First-principles data

At the PET-MAD-S 1.6 (machine-learned potential) level, Sn<sub>Ge</sub><sup>0</sup> (site 4 of 5) in Sn<sub>2</sub>Ge<sub>5</sub>Se<sub>2</sub>Te<sub>5</sub> [Cm] (42 atoms per supercell, pure elements as reference) shows a formation energy of -0.38 eV.